{"formula": "Hf4SnSe9Te", "sg": "Cm", "case": "sheet, 1 layer", "xc": "rVV10", "electron work function [eV]": 5.51}